Crystal & Symmetry & Method & Lowest optical phonon at the zone centre (negative if imaginary) [cm⁻¹] \\
\hline
ordered Ge₀.₆Si₀.₄ & R3m & MACE-MPA-0 (machine-learned potential) & 53.05 \\